Computed values

formula; space group; case; functional; remark; result
AlB2-type BaGa2; P6/mmm; -; rev-vdW-DF2; -; "near-Fermi-level density of states (DOS, window half-width ≈ 0.2 eV) 0.661 states/eV per atom; ⟨vF⟩ 2.961 10⁵ m/s"
Zr2S; P63/mmc; -; r2SCAN-L; -; near-Fermi-level density of states (DOS, window half-width ≈ 0.2 eV) 0.424 states/eV per atom
LaCuGaAl2; Imm2; on the lattice of LaPdGaAl2; PBEsol; -; "near-Fermi-level density of states (DOS, window half-width ≈ 0.2 eV) 0.296 states/eV per atom; polarization-averaged intraband plasma energy 4.276 eV; (ρλ)_avg over directions 19.78 10⁻¹⁶ Ω m²"
GaAl2MoSc2; C2/m; shear strain of +5.4% between the [010] and [100] directions; LDA; -; "near-Fermi-level density of states (DOS, window half-width ≈ 0.2 eV) 0.757 states/eV per atom; energy difference ΔE with respect to the unstrained lattice 13.48 meV per atom; shearing stress (τ) 4.738 GPa"
AlNiCu2; Pmm2; -; BLYP; -; "near-Fermi-level density of states (DOS, window half-width ≈ 0.2 eV) 0.401 states/eV per atom; ⟨vF⟩ 6.267 10⁵ m/s"
Zr3CN2; Cm; on the lattice of Nb3CN2; HSE06; -; near-Fermi-level density of states (DOS, window half-width ≈ 0.2 eV) 0.332 states/eV per atom
GaTa2C MAX phase; P63/mmc; (0001) in-plane biaxial strain of +1.2%; AM05; -; "near-Fermi-level density of states (DOS, window half-width ≈ 0.2 eV) 0.392 states/eV per atom; energy difference ΔE with respect to the unstrained lattice 3.743 meV per atom; average in-plane stress (σxx + σyy)/2 (tensile > 0) 3.676 GPa"
TaTiGe; P-62m; -; PBEsol; doubtful: the average over energy may be far from the value at the Fermi level itself, and can even change the other way; near-Fermi-level density of states (DOS, window half-width ≈ 0.2 eV) 0.765 states/eV per atom
NiPd2Ta; P4/mmm; -; HSE12s; -; "near-Fermi-level density of states (DOS, window half-width ≈ 0.2 eV) 0.588 states/eV per atom; spin polarization P close to the Fermi level 87.39 %; maximum site-projected spin moment 0.595 Bohr magnetons"
AuPtBa2; Amm2; -; PBEsol; -; "near-Fermi-level density of states (DOS, window half-width ≈ 0.2 eV) 0.551 states/eV per atom; ⟨vF⟩ 5.143 10⁵ m/s"
NbZn2Ga; P4/mmm; -0.75% uniaxial strain along [100]; BEEF-vdW; -; "near-Fermi-level density of states (DOS, window half-width ≈ 0.2 eV) 0.226 states/eV per atom; ⟨vF⟩ 7.068 10⁵ m/s; energy difference ΔE with respect to the unstrained lattice 0.587 meV per atom; longitudinal stress in uniaxial tension (+) or compression (−) -1.326 GPa"
Al2CuNiRu; I4mm; -; r2SCAN; -; "near-Fermi-level density of states (DOS, window half-width ≈ 0.2 eV) 0.419 states/eV per atom; polarization-averaged intraband plasma energy 5.132 eV; unscreened plasma energy in the basal plane 5.255 eV; Drude ħω_p (c-axis component) 4.875 eV; (ρλ)_avg over directions 10.74 10⁻¹⁶ Ω m²; basal-plane ρλ 9.549 10⁻¹⁶ Ω m²"